vapor-phase ligand metathesis of IrH₂F₄ with AlH₃ giving IrH₃F₃ and AlH₂F by ωB97X-D3(BJ) (remark: a species has a lower, rearranged form; a species is a high-lying quartet, not what would really form) → d(Ir–H) of the new bond in the first product 1.58 angstrom, Mayer bond order between the newly bonded Ir and H atoms in the first product 0.85, q_Hirshfeld(Ir) in product 1 0.54 e
anatase TiO2 (I41/amd), N on O's site, net spin 0 μB at charge +1 and 1 μB at charge 0, in a metastable form at charge +1 by r²SCAN (remark: one charge is never the lowest (negative U); a lower electronic state was found; the host also self-traps holes; such barriers missed their lab check, and real ones can be far lower) → classical hole capture barrier at charge 0 from the configuration coordinate diagram 0.14 eV, nonradiative hole capture barrier in the Marcus approximation, charge state 0 before capture 0.14 eV
Si (Fd3̄m, No. 227), interstitial Cl at a vacancy Frank partial dislocation, Burgers vector 1/3⟨111⟩, line along ⟨110⟩, fault plane (111), core structure: 5/7 ring, with every atom fourfold, one defect per 15.4 Å of line by r²SCAN (remark: not checked against measurements) → charge transition level ε(+1/0) at the dislocation core, relative to the bulk VBM 0.46 eV, Fermi level above the bulk VBM at which the defect in the bulk changes between charge states +1 and 0 0.74 eV
reaction Sc(acac)3(g) + SiH2I2(g) → ScSi(s) + 9/2 C2H2(g) + 6 CO(g) + 7 H2(g) + 2 I(g), acac: acetylacetonate by r2SCAN+rVV10//rev-vdW-DF2 (remark: this method missed its lab check, putting depositions too far uphill) → reaction energy without zero-point or thermal corrections 30.28 eV, free energy of reaction, ΔG_r, at 200 °C and a partial pressure of 1 bar for each gas 16.35 eV, free energy of reaction, ΔG_r, at 300 °C and a partial pressure of 1 bar for each gas 13.89 eV, free energy of reaction, ΔG_r, at 400 °C and a partial pressure of 1 bar for each gas 11.42 eV